First-principles data

Calculations on the interface of SiO₂ on Si₀.₅Ge₀.₅(001) (strained to match Si) with a nearby Si dangling bond whose three back bonds go to Ge, O and Si (0.7 Å into the Si0.5Ge0.5 from interface 2, total charge 0, reaction: Si-H + H′2 → Si-H′ + HH′) with r2SCAN+rVV10 (remark: one path at one site in one model; the reactants have a lower arrangement; the same calculation in HSE06 missed its lab check) yield a reactant-state energy measured from the neutral passivated site and a gas-phase H₂ molecule at infinite separation of 0.56 eV.
Calculations on a Ga dangling bond backed by two As atoms and one O atom near the Al₂O₃ interface with the cation-terminated (001) face of In₀.₅Ga₀.₅As (0.5 Å into the In0.5Ga0.5As from interface 2, the lower cation-terminated (001) face of In0.5Ga0.5As against Al2O3, total charge 0, reaction: among the atoms of Ga-H + H′2, a step that breaks In-H and H-H and forms Ga-H, In-O and H-H) with RPBE (remark: one path at one site in one model; the reactants have a lower arrangement; not checked against measurements) yield a reactant-state energy measured from the neutral passivated site and a gas-phase H₂ molecule at infinite separation of 0.78 eV.